Simulation summary

formula & system & method & remark & specific resistance of one spin channel alone (spin up) [fΩ m²] & specific resistance of one spin channel alone (spin down) [fΩ m²] \\
\hline
Mn substituting for Al at the Σ3 (111)[1-10] symmetric tilt grain boundary in CsCl-type RuAl & 6.49 solute atoms per nm² & r2SCAN + Landauer transport & this method missed its lab check on pure metals' clean boundaries; the solute hardly binds there; the solute's site lies off the boundary plane; what a magnetic solute adds depends strongly on the functional; may not be converged & 4.88 & 2.94 \\
B20 CoSi(001) / about 10 Å of melt-quenched TaN / B20 CoSi(001) junction & lowest-E of 3 small models, layers in order from the bottom up, parallel close-packed rows & PBEsol + Landauer transport & the same calculation in r2SCAN missed its lab check on sharp joins of pure metals; a learned potential made the glass; sensitive to the cell, as the crystal has few channels; its magnetic state is unsure & 112 & 112 \\
junction of two C40-phase VSi2(0001) electrodes separated by a layer of F with an areal density of 7 atoms nm⁻² & listed in order from bottom to top, close-packed rows aligned in plane & PBEsol + Landauer transport & the same calculation in r2SCAN missed its lab check on sharp joins of pure metals; an idealized interface; its magnetic state is unsure; a lower structure may exist & 10.1 & 11.4 \\
Σ51 (551)[1-10] symmetric tilt grain boundary in rock-salt TiN & - & r2SCAN + Landauer transport & this method missed its lab check on pure metals' clean boundaries; may not be converged & 0.940 & 1.09 \\
Σ17 (410)[001] symmetric tilt grain boundary in rock-salt ZrN & - & r2SCAN + Landauer transport & this method missed its lab check on pure metals' clean boundaries; its magnetic state is unsure; may not be converged & 2.47 & 2.47 \\
fcc Rh Σ5 (310)[001] symmetric tilt grain boundary with Mn segregant & substitutional at Rh site, 4.38 solute atoms/nm² & PBEsol + Landauer transport & the same calculation in r2SCAN missed its lab check on pure metals' clean boundaries; the solute changed the boundary's structure; what a magnetic solute adds depends strongly on the functional; may not be converged & 1.23 & 1.04 \\
the B20 CoSi(001) / 7 atomic planes of Ti-terminated rock-salt TiN(111) / B20 CoSi(001) junction & listed from the bottom up, matched at 5:12:5 surface cells, strained by up to 2.4%, each crystal's close-packed rows turned from the last one's by 7° then 7° & r2SCAN + Landauer transport & this method missed its lab check on sharp joins of pure metals; an idealized interface; may not be converged; sensitive to the cell, as the crystal has few channels & 113 & 128 \\
substitutional Mn on Al sites at the θ-CuAl2 (101)[010] symmetric tilt boundary & areal solute density 1.08 atoms/nm² & LDA + Landauer transport & the same calculation in r2SCAN missed its lab check on pure metals' clean boundaries; a lower structure of the clean boundary exists; what a magnetic solute adds depends strongly on the functional; may not be converged & 1.29 & 1.46 \\